DFT results

## hydroxylated (101) surface of α-cristobalite SiO2 with 4.9 single silanol groups nm⁻², etch step (*CH2)SiF2(CH3) + HF(g) + H2O(g) → *CH3 + H2O(g) + SiF3(CH3)(g) (HF breaking the last Si-C back bond, with H2O as the proton's relay), surface unit cell of 1.63 nm²
ωB97M-V//r²SCAN+rVV10 results
remark: r2SCAN+rVV10 missed its lab check on barriers
activation energy from the adsorbed state: 2.04 eV
transition state energy with respect to the separated reactants: 0.87 eV
activation energy of the reverse reaction, measured from the adsorbed products: 3.00 eV